Computed values

Q: What does PBE0-D3(BJ)//ωB97X-D3(BJ) give for the gas-phase dissociative ionization e⁻ + BCl(NMe2)2 → BCl(NMe2) + NMe2⁺ + 2 e⁻ (remark: not checked against measurements; a ground state's spin is unsure; the ion is taken intact, though it has a lower isomer)?
A: The thermodynamic energy threshold E_thr at 0 K is 13.25 eV.

Q: What does B2GP-PLYP-D3(BJ)//ωB97X-D3(BJ) give for the gas-phase dissociative electron attachment e⁻ + TaCl5(SMe2) → TaCl4(SMe2) + Cl⁻ (remark: not checked against measurements)?
A: The thermodynamic energy threshold E_thr at 0 K is 0.23 eV.

Q: What does r2SCAN-D4//ωB97X-D3(BJ) give for the gas-phase dissociative ionization e⁻ + CoMe(CO)3 → CoMe(CO)2 + CO⁺ + 2 e⁻ (remark: not checked against measurements; the double hybrid and the other functionals disagree; a ground state's spin is unsure)?
A: The thermodynamic energy threshold E_thr at 0 K is 15.47 eV.

Task: estimate the PBE0-D3(BJ)//ωB97X-D3(BJ) result for the gas-phase dissociative electron attachment e⁻ + YCl2(OMe) → YCl(OMe)⁻ + Cl (remark: not checked against measurements).
Answer: thermodynamic energy threshold E_thr at 0 K 4.22 eV

Task: estimate the PBE0-D3(BJ)//ωB97X-D3(BJ) result for the gas-phase dissociative ionization e⁻ + SiF2(NEt2) → SiF(NEt2) + F⁺ + 2 e⁻ (remark: not checked against measurements).
Answer: thermodynamic energy threshold E_thr at 0 K 21.93 eV

Q: What does CCSD(T)//ωB97X-D3(BJ) give for the gas-phase dissociative electron attachment e⁻ + RuMe(CO) → Ru(CO) + CH3⁻ (remark: not checked against measurements; some of this molecule's thresholds have a large triples correction)?
A: The thermodynamic energy threshold E_thr at 0 K is 2.33 eV.

Q: What does B2GP-PLYP-D3(BJ)//ωB97X-D3(BJ) give for the gas-phase ion-pair formation e⁻ + MgCl(OEt) → MgCl⁻ + OEt⁺ (rearranged) + e⁻ (remark: not checked against measurements)?
A: The thermodynamic energy threshold E_thr at 0 K is 8.83 eV.

Q: What does B2GP-PLYP-D3(BJ)//ωB97X-D3(BJ) give for the gas-phase dissociative electron attachment e⁻ + InH2(NEt2) → InH(NEt2) + H⁻ (remark: not checked against measurements)?
A: The thermodynamic energy threshold E_thr at 0 K is 2.42 eV.

Task: estimate the ωB97M-V//ωB97X-D3(BJ) result for the gas-phase dissociative electron attachment e⁻ + TeH(iPr) → TeH⁻ + iPr (remark: not checked against measurements).
Answer: thermodynamic energy threshold E_thr at 0 K 0.03 eV

Q: What does B2GP-PLYP-D3(BJ)//ωB97X-D3(BJ) give for dissociative electron ionisation of an isolated PtO(OH)2 molecule giving neutral Pt(OH)2, O⁺ and 2 outgoing electrons (remark: not checked against measurements; a ground state's spin is unsure)?
A: The thermodynamic energy threshold E_thr at 0 K is 17.11 eV.

Task: estimate the r2SCAN-D4//ωB97X-D3(BJ) result for dissociative electron ionisation of an isolated WCl3Br molecule giving neutral WCl2Br, Cl⁺ and 2 outgoing electrons (remark: not checked against measurements).
Answer: thermodynamic energy threshold E_thr at 0 K 17.07 eV

Q: What does B2GP-PLYP-D3(BJ)//ωB97X-D3(BJ) give for the gas-phase dissociative ionization e⁻ + Si(NMe2)3(OH) → Si(NMe2)3 + OH⁺ + 2 e⁻ (remark: not checked against measurements)?
A: The thermodynamic energy threshold E_thr at 0 K is 18.61 eV.

Task: estimate the B2GP-PLYP-D3(BJ)//ωB97X-D3(BJ) result for dissociative electron ionisation of an isolated AlCl2(OCH2CF3) molecule giving neutral AlCl(OCH2CF3), Cl⁺ and 2 outgoing electrons (remark: not checked against measurements).
Answer: thermodynamic energy threshold E_thr at 0 K 17.91 eV

Q: What does B2GP-PLYP-D3(BJ)//ωB97X-D3(BJ) give for the gas-phase dissociative electron attachment e⁻ + Ta(NMe2)4 → Ta(NMe2)3⁻ + NMe2 (remark: not checked against measurements; spin-contaminated; an electronic state is unsure)?
A: The thermodynamic energy threshold E_thr at 0 K is 4.05 eV.

Task: estimate the ωB97M-V//ωB97X-D3(BJ) result for the gas-phase dissociative electron attachment e⁻ + c-C4H3F5 → C4H2F5 (SMILES FC1[CH]C(F)(F)C1(F)F) + H⁻ (parent molecule: 1,1,2,2,3-pentafluorocyclobutane) (remark: not checked against measurements).
Answer: thermodynamic energy threshold E_thr at 0 K 3.63 eV

Q: What does PBE0-D3(BJ)//ωB97X-D3(BJ) give for the gas-phase ion-pair formation e⁻ + RhCp(NH3) → RhCp⁻ + NH3⁺ + e⁻ (remark: not checked against measurements)?
A: The thermodynamic energy threshold E_thr at 0 K is 10.44 eV.